Ga4 Ir3 La2 Ni1 in P-4m2
functional: r2SCAN
absorption of a small sphere in water (400 to 700 nm): 15 μm²/μm³
absorption of a small sphere in water (700 to 1350 nm): 5.8 μm²/μm³

Hf4 Rh5 Y1 in P4/mmm
functional: r2SCAN
volume: 17.9 Å³ per atom